{"compound": "Al₃Ag", "system": "slab cut parallel to the (111) plane, approx. thickness 9 Å, In instead of the outermost Ag", "method": "GGA-PBEsol", "average nearest-neighbor distance [angstrom]": 2.835, "geometric thickness (center to center of the outermost atoms) [angstrom]": 9.092, "minimum distance d_min from a substitution site to any atom in the rest of the slab [angstrom]": 3.044}
{"compound": "ordered LaNiGa₁.₅Al₀.₅ (100) surface", "space_group": "Cmmm, #65", "system": "4.2 Å thick film", "method": "GGA-PBE", "average nearest-neighbor distance [angstrom]": 2.528, "distance between the top and bottom atomic planes of the slab [angstrom]": 3.502, "minimum atomic pair distance r_min [angstrom]": 2.362}
{"compound": "ScGaAlN₃ (110) surface", "space_group": "I4mm, #107", "system": "8.6 Å thick film", "method": "GGA-PBEsol", "average nearest-neighbor distance [angstrom]": 2.032, "distance between the top and bottom atomic planes of the slab [angstrom]": 6.613, "minimum atomic pair distance r_min [angstrom]": 1.974}
{"compound": "CuPt-ordered In₀.₅Ga₀.₅Sb (11-20) surface", "system": "6.7 Å thick film", "method": "GGA-PBEsol", "average nearest-neighbor distance [angstrom]": 2.692, "distance between the top and bottom atomic planes of the slab [angstrom]": 5.163, "minimum atomic pair distance r_min [angstrom]": 2.634}